First-principles data

Formula & System & Method & Remark & Energy of the transition state relative to the gas-phase reactant [eV] \\
\hline
Si2H6* dissociation into SiH3SiH2* and H* on Si-terminated TaSi2(10-12) with 15.7 preadsorbed F atoms per nm² & slab area 1.53 × 10⁻¹⁴ cm² per cell & optB88-vdW//rev-vdW-DF2 & the same calculation in rev-vdW-DF2 missed its lab check on clean surfaces' barriers; the layer has a lower arrangement that the search missed; the surface itself rearranges; counts from the reactant's rearranged layer; the search may have missed a lower arrangement of the layer; may include a further rebuilding of the surface & 0.31 \\